{"formula": "Y₄IrTe₂Se(100) surface", "sg": "P2/m", "case": "terminated by a half layer of TeSe, with Y beneath", "xc": "r²SCAN+rVV10", "surface energy γ [J m-2]": 1.01}
{"formula": "Ba₄TiSb₄", "sg": "P4₂/nmc", "case": "oxygen substitutional on antimony", "xc": "r²SCAN+rVV10 with HSE06 band edges", "photoluminescence linewidth at room temperature for recombination of a valence-band hole with the defect in charge state 0 [eV]": 0.20}
{"formula": "MgZnS2", "sg": "Pmc21", "case": "Zn vacancy, in the growth that favours it most", "xc": "r²SCAN with HSE06 band edges", "remark": "further charges may be stable", "formation energy with the Fermi level at midgap [eV]": 1.79}
{"formula": "SrSiN₂", "sg": "P2₁/c", "case": "phosphorus substitutional on silicon, under the most favorable growth conditions for the defect", "xc": "r²SCAN with HSE06 band edges", "remark": "further charges may be stable", "defect formation energy at the valence band maximum (q = +1) [eV]": -1.71, "defect formation energy at the valence band maximum (q = -1) [eV]": 4.50}